Simulation summary

1. IrO₂(110) [P4₂/mnm]/Lu₂Si₂O₇(010) [C2/m] junction, fit 2: r²SCAN+rVV10 shortest interatomic distance across the interface 2.12 angstrom, interfacial dipole energy 1.17 eV
2. Au(100) [Fm-3m]/ScN(100) [Fm-3m] junction: r²SCAN+rVV10 shortest interatomic distance across the interface 2.33 angstrom, interfacial dipole energy 1.60 eV
3. P-3m1 TiTe2(0001) on Pnma Ca2SiO4(100): r²SCAN+rVV10 shortest interatomic distance across the interface 3.12 angstrom, interfacial dipole energy 0.682 eV
4. BaPd(010) [Cmcm]/GeO₂(100) [P4₂/mnm] junction: r²SCAN+rVV10 shortest interatomic distance across the interface 2.59 angstrom, interfacial dipole energy -3.27 eV
5. Ir(111) [Fm-3m]/CaSnO₃(0001) [R-3] junction: r²SCAN+rVV10 shortest interatomic distance across the interface 2.95 angstrom, interfacial dipole energy 2.16 eV
6. Au(100) [Fm-3m]/Ba₃TiS₅(001) [I4/mcm] junction: r²SCAN+rVV10 shortest interatomic distance across the interface 2.38 angstrom, interfacial dipole energy 1.52 eV
7. CrB(010) [Cmcm]/Pr₂O₂S(0001) [P-3m1] junction, fit 3: r²SCAN+rVV10 shortest interatomic distance across the interface 1.98 angstrom, interfacial dipole energy 1.33 eV
8. Fm-3m Au(110) on Ia-3 In2O3(110): r²SCAN+rVV10 shortest interatomic distance across the interface 2.20 angstrom, interfacial dipole energy 0.319 eV
9. HfB₂(10-11) [P6/mmm]/AlAs(110) [F-43m] junction: r²SCAN+rVV10 shortest interatomic distance across the interface 2.08 angstrom, interfacial dipole energy -0.0848 eV
10. TiSi₂(111) [Fddd]/SnO₂(110) [P4₂/mnm] junction: r²SCAN+rVV10 shortest interatomic distance across the interface 1.72 angstrom, interfacial dipole energy -1.43 eV
11. CrSi₂(10-10) [P6₂22]/CuInS₂(110) [I-42d] junction: r²SCAN+rVV10 shortest interatomic distance across the interface 2.14 angstrom
12. Gd₂BiO₂(101) [I4/mmm]/La₂SiO₅(100) [P2₁/c] junction: r²SCAN+rVV10 shortest interatomic distance across the interface 2.34 angstrom, interfacial dipole energy 1.03 eV
13. W(100) [Pm-3n]/Ca₃SnO(100) [Pm-3m] junction, fit 2: r²SCAN+rVV10 shortest interatomic distance across the interface 1.98 angstrom, interfacial dipole energy 3.01 eV
14. YSi₂(001) [I4₁/amd]/CdTe(110) [F-43m] junction: r²SCAN+rVV10 shortest interatomic distance across the interface 2.55 angstrom, interfacial dipole energy -0.0666 eV
15. PtCoO₂(11-20) [R-3m]/BeO(11-20) [P6₃mc] junction: r²SCAN+rVV10 shortest interatomic distance across the interface 1.71 angstrom, interfacial dipole energy 0.183 eV
16. TiN(100) [Fm-3m]/ThNiSn(100) [F-43m] junction: r²SCAN+rVV10 shortest interatomic distance across the interface 1.83 angstrom, interfacial dipole energy -0.880 eV
17. NbRh₃(110) [Pm-3m]/CaF₂(110) [Fm-3m] junction: r²SCAN+rVV10 shortest interatomic distance across the interface 2.13 angstrom, interfacial dipole energy 1.91 eV
18. Fm-3m TiN(100) on I41/amd NbBO4(110): r²SCAN+rVV10 shortest interatomic distance across the interface 1.97 angstrom
19. PtGeSe(010) [Pca2₁]/Si(100) [Fd-3m] junction: r²SCAN+rVV10 shortest interatomic distance across the interface 2.32 angstrom, interfacial dipole energy 0.322 eV
20. Cu₃Al(100) [Pmmn]/AgAuF₄(101) [I4/mcm] junction: r²SCAN+rVV10 shortest interatomic distance across the interface 1.67 angstrom, interfacial dipole energy -2.70 eV
21. W(111) [Im-3m]/ThO₂(111) [Fm-3m] junction: r²SCAN+rVV10 shortest interatomic distance across the interface 2.02 angstrom, interfacial dipole energy 1.76 eV
22. YPt₂(100) [Fd-3m]/MgSiAs₂(101) [I-42d] junction: r²SCAN+rVV10 shortest interatomic distance across the interface 2.43 angstrom, interfacial dipole energy -0.0896 eV
23. W₂C(010) [Pbcn]/CaSb₂O₆(10-11) [P-31m] junction: r²SCAN+rVV10 shortest interatomic distance across the interface 1.92 angstrom
24. I4/mmm Pt2Si(100) on P4/mbm KAlF4(102): r²SCAN+rVV10 shortest interatomic distance across the interface 2.39 angstrom, interfacial dipole energy 1.11 eV